Computed values

| Crystal | Space group | Case | Functional | Remark | Result |
|---|---|---|---|---|---|
| AlGeMo | P3$_{2}$12 | - | optB88-vdW | - | density of states within about 0.2 eV of the Fermi energy 0.612 states/eV per atom |
| Pt$_{3}$S$_{2}$Se$_{4}$ | P3m1 | - | LDA | doubtful: it includes the strain energy of another functional's geometry | formation energy from the elements -0.43 eV per atom |
| BiCa$_{2}$Rb$_{2}$Sb | P4mm | +3% axial strain along [100] at fixed cross-section | r2SCAN | without LO-TO splitting | highest optical phonon frequency at Γ 191 1/cm |
| A15 V3As | Pm-3n | - | HSE06 | - | mean atomic volume 12.8 Å³ per atom |
| full-Heusler Fe$_{2}$MnSi | - | uniaxial strain ε = -0.75% along [001] | HSE06 | doubtful | frequency of the lowest Γ-point optical mode (negative values denote imaginary frequencies) 146.3 1/cm |
| BaCaW2O8 | I-4 | - | PBEsol | - | mean atomic volume 14.7 Å³ per atom |
| Al$_{2}$STe$_{2}$ | I4$_{1}$md | - | HSE06 | - | density 3.290 g cm⁻³; nearest-neighbor distance averaged over all atoms 2.385 Å; a-axis length 7.447 Å; unit-cell parameter c 12.42 Å; mean first-shell distance at the Al site 2.218 Å |
| AlCu$_{4}$ZnZr$_{2}$ | P$\bar{3}$m1 | - | PET-OMat-S (machine-learned potential) | - | B$_{0}$ 123 GPa |
| Ge$_{8}$S$_{3}$Se$_{4}$Te | R3m | - | HSE06 | - | theoretical E$_{g}$ 0.40 eV |
| CsCl-type iron monosilicide | - | -1% equibiaxial strain in (111) | HSE06 | - | mean atomic volume 9.9 Å³ per atom |
| S$_{4}$Se$_{2}$Sn$_{2}$Zr | Cm | -0.75% equibiaxial strain in (010) | rVV10 | - | total energy per atom referenced to zero strain 0.618 meV per atom; mean in-plane stress σ$_{∥}$ (positive = tensile) -0.536 GPa |
| InNbO$_{4}$ (indium niobate) | C2/m | - | r2SCAN | - | theoretical E$_{g}$ 3.97 eV |
| Al$_{2}$BiGa$_{2}$P$_{2}$Sb | Pmm2 | - | HSE06 | without LO-TO splitting | highest optical phonon frequency at Γ 394 1/cm |
| HfTaNbC3 | P4mm | - | PBEsol | - | B$_{0}$ 302 GPa |
| trigonal VReS3Se | P3m1 | same cell size and shape as WReS3Se | r²SCAN+D3(BJ)+SOC | doubtful: the cells may be in different spin or electronic states, so their differences needn't come from the stated change | density of states within about 0.2 eV of the Fermi energy 0.502 states/eV per atom |
| Ru$_{3}$Sc$_{2}$Sn | Cmmm | - | HSE12s | - | density of states within about 0.2 eV of the Fermi energy 0.403 states/eV per atom |